Simulation summary

r²SCAN predicts that C₅Ti₄V [R3̄m] has a bulk modulus B of 275 GPa.
r2SCAN+U predicts that GeNi₇O₁₂ [P1] has a shear modulus of 108 GPa and a Young's modulus (Y) of 277 GPa.
r²SCAN predicts that ammonium chloride (NH₄Cl) [P4/nmm] has an E(first peak) − E(first inflection) of 0.5 eV.
Boltzmann transport at a constant relaxation time (r2SCAN's bands fitted to HSE06's, with spin-orbit coupling) predicts that AgCu3O2 [I4132] (temperature: 600, bands: hse06, doping: 21) has a Seebeck coefficient at 600 K and an electron concentration of 10²¹ cm⁻³ in the constant relaxation time approximation of -51 μV K⁻¹, a m*_cond (n-type, n = 10²¹ cm⁻³, T = 600 K) of 0.92 m_0, a Fermi surface complexity factor at an electron concentration of 10²¹ cm⁻³ and 600 K of 0.9, a doping-optimized n-type power factor at 600 K for a 10 fs scattering time of 10.2 μW/(cm K²), a best-axis power factor S²σ at optimal electron doping at 600 K for a relaxation time of 10 fs of 10.2 μW/(cm K²) and an n-type power factor anisotropy at 600 K (best-axis peak over worst-axis value at the same doping) of 1.0.